PBE predicts that Cu₂CdGeO₄ in P3̄m1 has a formation energy of -0.72 eV/atom.
LAK predicts that Pt₄Se₇Te in Cm (remark: doubtful: it includes the strain energy of another functional's geometry) has a formation energy of -0.35 eV/atom.
r²SCAN+rVV10 gives As₂Si₃O₉ in P6₃/m (remark: doubtful: it includes the strain energy of another functional's geometry) a formation energy of -2.42 eV/atom.
LDA predicts that MoWO₄ in Cmmm (remark: doubtful: it includes the strain energy of another functional's geometry) has a formation energy of -2.32 eV/atom.